DFT results

## diamond cubic Si (Fd-3m), interstitial Mo, net spin 1 μB at charge +1 and 0 μB at charge 0
hybrid DFT (HSE06) results
remark: other motions may carry the capture; such barriers missed their lab check, and real ones can be far lower
Marcus capture barrier (electron capture at charge +1): 1.71 eV

## wurtzite gallium mononitride, Re_Ga defect, overall spin moment 2 μB when the defect charge is +2, 1 μB when it is +1
hybrid DFT (HSE06) results
remark: such barriers missed their lab check, and real ones can be far lower
Marcus capture barrier (electron capture at charge +2): 0.17 eV
classical capture barrier from the configuration-coordinate curves (hole capture at charge +1): 0.98 eV
Marcus capture barrier (hole capture at charge +1): 0.95 eV

## alpha-aluminum(III) oxide (R3̄c, #167), Se_O defect, net spin 1 μB at charge +3 and 0 μB at charge +2, in a metastable form at charge +3 and +2
HISS results
remark: one charge is never the lowest (negative U); one vibration describes it poorly; such barriers missed their lab check, and real ones can be far lower
Marcus capture barrier (electron capture at charge +3): 1.75 eV
classical capture barrier from the configuration-coordinate curves (hole capture at charge +2): 0.44 eV
Marcus capture barrier (hole capture at charge +2): 0.07 eV

## monoclinic hafnium(IV) oxide (P2₁/c, #14), Cᵢ defect, N↑ − N↓ equivalent to 0 μB at q = 0 and 1 μB at q = -1, higher-lying local minimum at q = -1
DFT (r2SCAN) results
remark: a lower electronic state was found; one charge is never the lowest (negative U); the host also self-traps holes; from an extrapolated curve; such barriers missed their lab check, and real ones can be far lower
Marcus capture barrier (hole capture at charge -1): 0.51 eV

## zinc blende Si₀.₅Ge₀.₅ (F4̄3m, #216), Y_Si defect, atomically ordered alloy, net magnetization 1 μB/cell (q = 0), 0 μB/cell (q = -1)
DFT (r2SCAN) results
remark: such barriers missed their lab check, and real ones can be far lower
Marcus capture barrier (hole capture at charge -1): 0.00 eV

## monoclinic ordered Hf₀.₅Zr₀.₅O₂ (Pc, #7), Cu_Hf defect, overall spin moment 2 μB when the defect charge is -1, 1 μB when it is -2
DFT (r2SCAN) results
remark: such barriers missed their lab check, and real ones can be far lower
Marcus capture barrier (electron capture at charge -1): 1.65 eV

## beta-Si3N4 (P63/m), interstitial C, net spin 1 μB at charge -1 and 0 μB at charge -2, in a metastable form at charge -1
DD-r2SCAN results
remark: such barriers missed their lab check, and real ones can be far lower
Marcus capture barrier (hole capture at charge -2): 0.85 eV

## α-quartz SiO2 (P3221), B on Si's site, net spin 2 μB at charge +1 and 1 μB at charge 0, in a metastable form at charge +1
DFT (r2SCAN) results
remark: the same atoms are lower as another defect; one charge would lose its carrier to a band; one vibration describes it poorly; from an extrapolated curve; such barriers missed their lab check, and real ones can be far lower
Marcus capture barrier (hole capture at charge 0): 0.20 eV

## 4H-SiC (P63mc), Be on C's site, on the quasi-cubic site of C, net spin 3 μB at charge +1 and 2 μB at charge 0
HISS results
remark: one charge is never the lowest (negative U); the same atoms are lower as another defect; the spin is unsure; such barriers missed their lab check, and real ones can be far lower
Marcus capture barrier (electron capture at charge +1): 1.52 eV
classical capture barrier from the configuration-coordinate curves (hole capture at charge 0): 0.54 eV
Marcus capture barrier (hole capture at charge 0): 0.42 eV

## zinc-blende GaP (F-43m), Tc on Ga's site, net spin 0 μB at charge 0 and 1 μB at charge -1
hybrid DFT (HSE06) results
remark: such barriers missed their lab check, and real ones can be far lower
Marcus capture barrier (electron capture at charge 0): 0.18 eV

## α-germanium, Sn_Ge–Hᵢ pair, N↑ − N↓ equivalent to 0 μB at q = +1 and 1 μB at q = 0, higher-lying local minimum at q = +1
HISS results
remark: one charge is never the lowest (negative U); the pair isn't bound at some charges; one charge would lose its carrier to a band; such barriers missed their lab check, and real ones can be far lower
Marcus capture barrier (electron capture at charge +1): 2.14 eV
classical capture barrier from the configuration-coordinate curves (hole capture at charge 0): 0.04 eV
Marcus capture barrier (hole capture at charge 0): 0.04 eV

## monoclinic indium gallium zinc oxide (P2/m, #10), v_Zn defect, cation-ordered structure, total magnetic moment 0 μB for q = 0 and 1 μB for q = -1, metastable configuration at q = 0
DD-r2SCAN results
remark: one charge is never the lowest (negative U); may be a broken-symmetry spin state; the carrier changes its orbital on the way; such barriers missed their lab check, and real ones can be far lower
Marcus capture barrier (hole capture at charge -1): 0.01 eV